First-principles data

## MgCd3TeSe3 (R3m)
GGA-PBEsol results
longitudinal wave velocity of the polycrystalline aggregate: 3.595 km/s
aggregate shear-wave velocity VS: 1.672 km/s
Debye temperature ΘD from the average sound velocity: 182.1 K

## AgGa2AsSeS (C2221)
r²SCAN results
longitudinal wave velocity of the polycrystalline aggregate: 4.399 km/s
aggregate shear-wave velocity VS: 2.249 km/s
Debye temperature ΘD from the average sound velocity: 263.1 K

## MoRu2Co (P-6m2)
GGA-PBEsol results
longitudinal wave velocity of the polycrystalline aggregate: 6.442 km/s
aggregate shear-wave velocity VS: 3.461 km/s
Debye temperature ΘD from the average sound velocity: 486.9 K

## ordered AlSb0.75P0.25 (P-43m)
r²SCAN results
longitudinal wave velocity of the polycrystalline aggregate: 5.339 km/s
aggregate shear-wave velocity VS: 3.055 km/s
Debye temperature ΘD from the average sound velocity: 337.0 K

## Ta2MoFe (Fm-3m)
PET-OMat-S (machine-learned potential) results
longitudinal wave velocity of the polycrystalline aggregate: 5.074 km/s
aggregate shear-wave velocity VS: 2.695 km/s
Debye temperature ΘD from the average sound velocity: 359.2 K

## Al3BAs2P2 (Cm)
GGA-PBEsol results
longitudinal wave velocity of the polycrystalline aggregate: 6.959 km/s
aggregate shear-wave velocity VS: 3.981 km/s
Debye temperature ΘD from the average sound velocity: 491.2 K

## Ta2MnFe (P4/mmm)
GGA-PBEsol results
longitudinal wave velocity of the polycrystalline aggregate: 5.145 km/s
aggregate shear-wave velocity VS: 2.566 km/s
Debye temperature ΘD from the average sound velocity: 357.0 K

## GaFe3N4 (P-43m)
GGA-PBEsol results
longitudinal wave velocity of the polycrystalline aggregate: 7.520 km/s
aggregate shear-wave velocity VS: 3.386 km/s
Debye temperature ΘD from the average sound velocity: 531.1 K

## Fe3Pt4Ni2 (C2/m)
GGA-PBEsol results
longitudinal wave velocity of the polycrystalline aggregate: 4.909 km/s
aggregate shear-wave velocity VS: 2.537 km/s
Debye temperature ΘD from the average sound velocity: 359.9 K

## La2CuAuIn6 (Amm2)
GGA-PBEsol results
longitudinal wave velocity of the polycrystalline aggregate: 3.603 km/s
aggregate shear-wave velocity VS: 1.810 km/s
Debye temperature ΘD from the average sound velocity: 209.4 K

## Na2In2AsP (P-1)
GGA-PBEsol results
longitudinal wave velocity of the polycrystalline aggregate: 3.533 km/s
aggregate shear-wave velocity VS: 1.869 km/s
Debye temperature ΘD from the average sound velocity: 210.9 K

## Sc4Cu4Al4InSn3 (Immm)
GGA-PBEsol results
longitudinal wave velocity of the polycrystalline aggregate: 5.346 km/s
aggregate shear-wave velocity VS: 3.136 km/s
Debye temperature ΘD from the average sound velocity: 399.5 K

## La2Ir2Al2Ga (C2/m)
GGA-PBEsol results
longitudinal wave velocity of the polycrystalline aggregate: 4.263 km/s
aggregate shear-wave velocity VS: 2.228 km/s
Debye temperature ΘD from the average sound velocity: 272.4 K

## AgAlTeSe (I212121)
GGA-PBEsol results
longitudinal wave velocity of the polycrystalline aggregate: 3.812 km/s
aggregate shear-wave velocity VS: 1.773 km/s
Debye temperature ΘD from the average sound velocity: 198.6 K

## CoPtCu3 (Cm)
GGA-PBEsol results
longitudinal wave velocity of the polycrystalline aggregate: 5.050 km/s
aggregate shear-wave velocity VS: 2.585 km/s
Debye temperature ΘD from the average sound velocity: 374.8 K

## ordered Mo2.5W0.5Si (P-4m2)
GGA-PBEsol results
longitudinal wave velocity of the polycrystalline aggregate: 6.671 km/s
aggregate shear-wave velocity VS: 3.690 km/s
Debye temperature ΘD from the average sound velocity: 502.9 K

## rock-salt CaSe (Fm-3m)
GGA-PBEsol results
longitudinal wave velocity of the polycrystalline aggregate: 5.024 km/s
aggregate shear-wave velocity VS: 2.984 km/s
Debye temperature ΘD from the average sound velocity: 334.8 K

## Y4InSeS2 (I-4m2)
GGA-PBEsol results
longitudinal wave velocity of the polycrystalline aggregate: 5.044 km/s
aggregate shear-wave velocity VS: 2.866 km/s
Debye temperature ΘD from the average sound velocity: 332.8 K

## Ga6PSb3As2 (C2)
PET-OMat-S (machine-learned potential) results
longitudinal wave velocity of the polycrystalline aggregate: 4.388 km/s
aggregate shear-wave velocity VS: 2.583 km/s
Debye temperature ΘD from the average sound velocity: 286.6 K

## LaCrAs2 (R-3m)
GGA-PBEsol results
longitudinal wave velocity of the polycrystalline aggregate: 4.710 km/s
aggregate shear-wave velocity VS: 2.624 km/s
Debye temperature ΘD from the average sound velocity: 316.0 K

## Lu8CNO6 (Fm-3m)
GGA-PBEsol results
longitudinal wave velocity of the polycrystalline aggregate: 5.079 km/s
aggregate shear-wave velocity VS: 3.042 km/s
Debye temperature ΘD from the average sound velocity: 428.5 K

## Mn5Fe (Cmmm)
GGA-PBEsol results
remark: doubtful
longitudinal wave velocity of the polycrystalline aggregate: 6.549 km/s
aggregate shear-wave velocity VS: 3.849 km/s
Debye temperature ΘD from the average sound velocity: 578.7 K

## Rb2LiCdF6 (Fm-3m)
GGA-PBEsol results
longitudinal wave velocity of the polycrystalline aggregate: 3.908 km/s
aggregate shear-wave velocity VS: 2.062 km/s
Debye temperature ΘD from the average sound velocity: 279.5 K

## ordered NaSe0.5S0.5 (P63mc)
GGA-PBEsol results
longitudinal wave velocity of the polycrystalline aggregate: 3.973 km/s
aggregate shear-wave velocity VS: 2.209 km/s
Debye temperature ΘD from the average sound velocity: 257.2 K

## Ba3SrS2H4 (Cm)
GGA-PBEsol results
longitudinal wave velocity of the polycrystalline aggregate: 4.115 km/s
aggregate shear-wave velocity VS: 2.326 km/s
Debye temperature ΘD from the average sound velocity: 267.8 K

## GaAl3SbPAs2 (Amm2)
LC-ωPBE results
longitudinal wave velocity of the polycrystalline aggregate: 6.085 km/s
aggregate shear-wave velocity VS: 3.465 km/s
Debye temperature ΘD from the average sound velocity: 404.0 K

## Sr2CaCu3O6 (C2/m)
GGA-PBEsol results
longitudinal wave velocity of the polycrystalline aggregate: 6.284 km/s
aggregate shear-wave velocity VS: 3.567 km/s
Debye temperature ΘD from the average sound velocity: 509.3 K

## ordered Mo0.5W0.5O3 (P1)
N12 results
remark: doubtful
longitudinal wave velocity of the polycrystalline aggregate: 5.817 km/s
aggregate shear-wave velocity VS: 2.682 km/s
Debye temperature ΘD from the average sound velocity: 374.2 K

## WCo2Ni (I-4m2)
GGA-PBEsol results
longitudinal wave velocity of the polycrystalline aggregate: 5.949 km/s
aggregate shear-wave velocity VS: 3.187 km/s
Debye temperature ΘD from the average sound velocity: 471.5 K

## V6Pd3NiAg2 (C2/m)
GGA-PBEsol results
longitudinal wave velocity of the polycrystalline aggregate: 5.779 km/s
aggregate shear-wave velocity VS: 2.966 km/s
Debye temperature ΘD from the average sound velocity: 413.9 K

## CaY2O4 (Fd-3m)
HSE results
longitudinal wave velocity of the polycrystalline aggregate: 6.678 km/s
aggregate shear-wave velocity VS: 3.495 km/s
Debye temperature ΘD from the average sound velocity: 464.5 K

## ScMo2Al2In2 (Imm2)
HISS results
longitudinal wave velocity of the polycrystalline aggregate: 6.038 km/s
aggregate shear-wave velocity VS: 3.442 km/s
Debye temperature ΘD from the average sound velocity: 434.6 K